DFT results

GGA-PBEsol gives the (001) surface of Pd6CuGa5 [P2/m] (6.1 Å film) a work function of 4.71 eV.